Calculations on a free-standing (111) slab of polar orthorhombic (Pca21) Hf0.5Zr0.5O2 with 3 cation layers (polar axis c, Hf and Zr in alternate planes, in-plane lattice relaxed, with areas as cut, bare) with r2SCAN+rVV10 (remark: not checked against measurements; includes the effect of the field from its faces' net charge) yield an energy gained by relaxing the in-plane lattice of 34.9 meV per cation.